Simulation summary

ZnBeGe2N4 [I-4]; r2SCAN; ρ 5.59 g/cm^3; energy above the convex hull of competing phases 38 meV per atom; atomisation energy per atom 4.54 eV per atom
Al2TeSe2 [Cc]; diffusion Monte Carlo on cohesion (with LDA's fixed nodes, against r2SCAN); diffusion Monte Carlo correction to the cohesive energy 0.06 eV per atom
Ti6CN2 [C2/m]; derived from r2SCAN and from the RPA on formation and cohesion (on r2SCAN's orbitals); absolute deviation of the functional's formation energy E_f from the RPA value 0.123 eV per atom
SrMg2Pd [Cmcm]; r2SCAN; shear modulus of elasticity 18 GPa; E 46 GPa
beta-Ca2SiO4 [P21/c]; r2SCAN0; magnetic moment 0.00 μB/atom
Bi2Ge3Se6 [R3m]; rev-vdW-DF2; magnetic moment 0.00 μB/atom
Hf5TaOs4 [P4/mmm], compare: mixture; LDA; V_LDA 16.83 A^3/atom; E_f (LDA) -0.511 eV per atom
Li6PdZn2 [R-3m], (10-11) surface; r2SCAN; surface energy γ 0.66 J/m²
V2Cr2C3 [Cmcm]; r2SCAN; ρ 6.12 g/cm^3; energy above the convex hull of competing phases 81 meV per atom; atomisation energy per atom 5.86 eV per atom; electronic density of states at the Fermi level N(EF) 0.53 per eV per atom
LiI [P63mc]; r2SCAN+rVV10; bulk elastic modulus 17 GPa [measured: LiI (NaCl type, Fm-3m): bulk modulus = 18.8 GPa]
monoclinic magnesium tungstate; r2SCAN+rVV10; shear modulus of elasticity 71 GPa; E 184 GPa
B1 calcium polonide; AFQMC on cohesion (with the RPA's size correction); auxiliary-field QMC cohesive energy E_coh 3.772 eV per atom; correlation share of E_coh 33 %